1. Re(0001) with 5.7×10¹⁴ Cl/cm² on its terrace, etch step *ReCl2 + *Cl → ReCl3(g) (the Re is an adatom, and takes Cl from the terrace), in-plane supercell area: 1.05 nm2: RPBE//r2SCAN+rVV10 (remark: not checked against measurements; the open-shell product is less sure) reaction energy with the separated products as the final state 3.23 eV, energy change on desorption of the gaseous product 2.79 eV, desorption energy of the gas-phase product from its most stable adsorbed configuration found 3.18 eV
2. SiI4 adsorbate on dimerized Si0.5Ge0.5(100), 2×1 reconstruction, every dimer atom carrying exactly one H, molecular adsorbate, areal density 0.82 nm⁻²: r2SCAN+rVV10 (remark: one random arrangement of the alloy) deformation energy of the surface 0.01 eV, E(adsorbate in adsorbed geometry) − E(relaxed free adsorbate) 0.00 eV, adsorbate-slab interaction energy, excluding deformation energies -0.49 eV, nonlocal dispersion contribution to the adsorption energy -0.38 eV, ΔZPE_ads 0.01 eV, harmonic wavenumber of the highest-frequency adsorbate mode 404 cm-1
3. non-crystalline SiO2 carrying 4.1 fluorine atoms per nm² of surface, Al atom (in CH3AlCl; bonded to C and Cl, and to 2 O of the surface) of reacted AlMe2Cl (split into CH3AlCl (on O) and CH3 (on Si)), surface coverage 0.69 nm⁻²: r2SCAN+rVV10 (remark: one small patch, and a learned potential made the glass; the surface is metastable, as it has a lower form; other products may be lower) d(Al–C) 1.93 Å, d(Al–Cl) 2.13 Å, shortest adsorbate–surface Al–O distance 1.74 Å, longest Al–O bond length to the surface 2.06 Å, height relative to the topmost heavy atom of the surface before adsorption -0.4 Å
4. gaseous NbOBr2⁺, cation of: dibromooxoniobium: ωB97M-V//ωB97X-D3(BJ) spin multiplicity of the ground state 1
5. the reaction Ti(NH)F* + H* → Ti(NH)* + HF* on N/Ti-terminated TiN(100): RPBE//rev-vdW-DF2 (remark: freeing the products takes more than this barrier; a reactant or product has no intact minimum) reaction barrier referenced to the separately adsorbed reactants 2.19 eV
6. bare TiSi2 (C54) (001), reaction MoO2Cl2 → MoO2Cl* + Cl* at a full inhibitor layer of butanethiol (bound by BuSH → C4H9S* + H*; 5.1 per nm²), less one molecule per cell,, 1.57 nm² surface unit cell, gas-phase pressure of 10 Pa: transition-state theory on r2SCAN+rVV10 (remark: not checked against measurements; from a constrained structure, not a true saddle; other bonds change too; the slab has a lower form; with estimated vibrations) log10 of the rate constant of the reverse reaction in s⁻¹ at 400 °C 12.1
7. cyclo[C(CH2CH3)(SiI3)CHCHCHCH](ads) on NiSi(111), Ni/Si-terminated: r2SCAN+rVV10//rev-vdW-DF2 (remark: the same calculation in rev-vdW-DF2 missed its lab check on binding energies) harmonic ΔG_ads at 200 °C, 10 Pa -0.47 eV, harmonic ΔG_ads at 300 °C, 10 Pa -0.12 eV, harmonic ΔG_ads at 400 °C, 10 Pa 0.23 eV
8. low-density amorphous InGaZnO4 (5.24 g/cm³), Zn atom (bonded to 4 O; 3.61 Å from the defect) at interstitial H (charge +1; as a hydroxyl; nearest metals Zn at 2.4 Å, In at 2.6 Å, In at 2.9 Å, In at 3.1 Å and Ga at 3.2 Å): DFT-r2SCAN (remark: not checked against measurements; a learned potential made the glass; without the cell's charged background, about 0.2 eV higher per unit of positive charge; with the core hole its sign may differ) initial-state zinc 1s core-electron binding energy minus its mean value in the film without defects 0.03 eV, Zn 1s BE shift (initial state only, same atom, defective minus pristine) 0.13 eV
9. non-crystalline Hf2Si2O5N2, reaction Hf-N + NH3 → Hf-NH2 + H-N of one molecule with one Hf-N bond, via the lowest-energy TS located among the bonds studied: r2SCAN on r2SCAN+rVV10 geometries (remark: barely checked against measurements; a learned potential made the glass; probably about 0.2 eV too low, to judge by coupled cluster on molecules; the search is unsure in glasses with a metal; the attacked bond doesn't fully break; a higher saddle may lie on the way; includes the molecule's move from another atom, where it may react more easily) activation energy relative to the molecule's lowest-energy state next to the bond 1.17 eV
10. Ge-Ge bond oxidation by HO2⁻ in water (Ge cluster model Ge(GeH3)2F-GeH3), 3 additional explicit water molecules, 1 M etchant, stepwise oxidation: PBE0-D3(BJ)/SMD//B3LYP-D4 (remark: this method missed its lab check; ωB97M-V's barriers for Ge and SiGe are far above those from measured etch rates) ΔG‡ at 25 °C (maximum rise in G from the reactants or any prior minimum) 64.8 kJ/mol, log10 of the reaction rate per bond in 1/s from the Eyring equation at 25 °C with 1 M etchant 1.4
11. non-crystalline Ga-Zn oxide of metal composition Ga:Zn = 1:1, Ga atom (neighbours O at 1.84, 1.86, 1.89 and 1.97 Å; nearest metal Zn at 3.02 Å; 2.04 Å from the defect) at an O vacancy (charge +2; the missing O was bonded to 2 Ga and 1 Zn; nearest metals Ga at 1.9 Å, Ga at 2.0 Å, Zn at 2.2 Å, Zn at 3.1 Å and Ga at 3.2 Å): DFT-r2SCAN (remark: such values missed their lab check; a learned potential made the glass) nuclear quadrupole coupling constant C_Q of ⁷¹Ga 33.1 MHz, quadrupole asymmetry parameter η 0.30
12. clean Ge(001)-(2×1), reaction Ge2H6(g) → Ge2H5* + H* (dissociative adsorption) at neighbouring atoms of two dimers in one row (bare Ge and bare Ge), 2.56 nm² simulation cell: transition-state theory on r2SCAN+rVV10 (remark: this method missed its lab check on barriers) decadic logarithm of the rate per available site in 1/s, from the gas phase over the barrier, at 1 Torr and 300 °C 2.2, decadic logarithm of the rate per available site in 1/s, from the gas phase over the barrier, at 1 Torr and 400 °C 2.0, decadic logarithm of the rate per available site in 1/s, from the gas phase over the barrier, at 1 Torr and 500 °C 1.9, base-10 logarithm of the rate constant (s⁻¹) at 300 °C, with the adsorbed state as the initial state 8.2, base-10 logarithm of the rate constant (s⁻¹) at 400 °C, with the adsorbed state as the initial state 8.7, base-10 logarithm of the rate constant (s⁻¹) at 500 °C, with the adsorbed state as the initial state 9.0
13. Mo_5 cluster supported on a WSe2 monolayer, non-reacted adsorption configuration: rev-vdW-DF2 (remark: the same calculation in r2SCAN+rVV10 missed its lab check) energy of the heaped or upright form less the flat-lying form -1.49 eV
14. Ti at the Rh/β-Si3N4 coincidence phase boundary, (111) plane of Rh against (0001) plane of β-Si3N4, one solute atom per 1.56 nm², with Si3N4 strained 2% and 2% to fit a 25:3 surface-cell match at 30° rotation: DFT-r2SCAN (remark: not checked against measurements; an idealized interface, with no sites tried inside the Si3N4; the host has moments that may be an artifact) fracture-surface segregation energy of a solute in Rh, from a bulk substitutional site to the Rh fracture surface, negative if bound -0.45 eV
15. SiFCH3 on Ir(111): rev-vdW-DF2 Bader net charge Q_ads 0.82 e, work function change upon adsorption at one adsorbate per 1.03 nm² -0.25 eV, highest adsorbate normal-mode frequency (harmonic approximation) 3018 cm-1
16. gaseous BiI, name: bismuth monoiodide: ωB97M-V//ωB97X-D3(BJ) (remark: not checked against measurements) ionisation energy (vertical) 7.83 eV, adiabatic ionization potential 7.84 eV
17. bare Mo(110), C atom (bonded to H and 2 C, and to Mo of the surface; C-C 1.44 to 1.46 Å, C-surface Mo 2.46 Å) of intact adsorbed PhSH, coverage 0.89 per nm²: r2SCAN ΔSCF on r2SCAN+rVV10 geometries (remark: its lab check passed, but had no case like this; at best metastable, as a reacted form is lower) carbon 1s electron binding energy below the Fermi level after calibration against a single experimental peak 284.86 eV
18. polar orthorhombic (Pca21) ZrO2 with Ca on 6.25% of the cation sites and compensating vacancies on 3.12% of the O sites, zero pressure, single Zr30Ca2O62 SQS realization, uniform (no nucleation or domain walls) switching via Pbcm with through-plane O displacement past the cations: HSE06 on r2SCAN+rVV10 geometries (remark: the polar phase is strongly distorted) calculated energy gap (at the transition state) 4.71 eV
19. the gas-phase dissociative electron attachment e⁻ + GeCl(NMe2) → Ge(NMe2) + Cl⁻: B2GP-PLYP-D3(BJ)//ωB97X-D3(BJ) (remark: not checked against measurements) minimum energy thermochemically required for the reaction at 0 K 0.66 eV
20. vapor-phase ligand metathesis of SiHCl3 with BH3 giving SiH2Cl2 and BH2Cl: CCSD(T)//ωB97X-D3(BJ) (remark: not checked against measurements) enthalpy change from reactants to products at 298 K -5.5 kJ/mol
21. NiCp adsorbed on Al/Ni-terminated NiAl(110) precovered with 1.8 Ni(Cp) per nm², periodic surface cell of 1.64 square nanometres: rev-vdW-DF2 Bader net charge Q_ads -0.63 e, adsorption-induced work function shift Δφ -0.02 eV, highest adsorbate normal-mode frequency (harmonic approximation) 3169 cm-1
22. surface dissociation step CH3CHCHC* + * → CH3CCHC* + H* on Al/Ir-terminated IrAl(110): r2SCAN+rVV10//rev-vdW-DF2 (remark: not checked against measurements) reaction energy with each species adsorbed separately 0.03 eV
23. monoclinic HfO2(-111) with hydroxyl coverages of 2.3 OH/nm² (terminal) and 2.3 OH/nm² (bridging), reaction O-H* + TaCl5 → O-TaCl4* + HCl (first ligand exchange), 1.31 nm² simulation cell: ωB97M-V//r2SCAN+rVV10 (remark: not checked against measurements; other bonds change too) E_ads before reaction (negative = bound) -3.26 eV, reaction energy from separated reactants to separated products -1.45 eV, reaction energy ΔE, separated reactants → adsorbed products (before desorption) -2.12 eV, ΔE_des of the gaseous product 0.67 eV
24. La interstitial in a-Ta2N, initially placed in the largest voids and relaxed, averaged over sites: DFT-r2SCAN (remark: a learned potential made the glass) atoms-in-molecules (AIM) charge on La in its relaxed site 1.16 e, QTAIM atomic volume of La at the equilibrium position 19.3 Å^3, on-site magnetic moment of lanthanum in its relaxed configuration 0.0 μB, nearest-neighbour distance from La at its equilibrium position 2.46 Å